Computed values

Crystal & Symmetry & Case & Method & Remark & Result \\
\hline
Bi$_2$STeI$_2$ & - & point defect Se$_\text{I}$ (site 2 of 2) in a sheet, substituted fraction x = 1/12 & PBEsol & doubtful & work function 6.07 eV \\
Hf$_3$Zr$_2$S$_9$Se & #156 & neutral point defect Se$_\text{i}$, supercell of 45 atoms & r2SCAN0 & - & calculated widest gap near the Fermi level 1.811 eV; calculated gap between filled and empty levels 1.811 eV \\
Ca2Al2O5 & Ima2 & Se substituting for O (site 3 of 3), 1 in 20 & PBEsol & - & substitution energy 4.64 eV \\
W3Mo2S5Se5 & Cm & sheet, 1 layer & HISS & - & calculated band gap 2.11 eV \\